[DFT-r2SCAN] IrGe (Pnma, no. 62), +5.4% shear strain between [100] and [001]: mean distance to the nearest neighbour = 2.464 Å, shortest distance from Ge to its first shell of neighbours = 2.443 Å, longest distance from Ge to its first shell of neighbours = 2.649 Å
[DFT-HSE06] chalcopyrite CdSiAs₂, +2% uniaxial strain along [001], other dimensions held: mean distance to the nearest neighbour = 2.450 Å, shortest distance from As to its first shell of neighbours = 2.379 Å, longest distance from As to its first shell of neighbours = 2.664 Å
[DFT-PBEsol] MnFe₄Pt₃ (Pm, no. 6), +2% biaxial strain in the (001) plane, other dimensions held: mean distance to the nearest neighbour = 2.534 Å, shortest distance from Mn to its first shell of neighbours = 2.502 Å, longest distance from Mn to its first shell of neighbours = 2.750 Å
[rev-vdW-DF2] In₇BiO₁₂ (P1, no. 1), on the lattice of BiSb7O12: mean distance to the nearest neighbour = 2.139 Å, mean distance from the In site to its first shell of neighbours = 2.185 Å